First-principles data

## NaAgCl<sub>6</sub> (sodium silver chloride) [P-1], neutral Na interstitial (Na<sub>i</sub>), 32-atom supercell
r2SCAN+D3(BJ) results
net spin moment of the cell: 1 μB
largest spin moment on one atom: 0.205 μB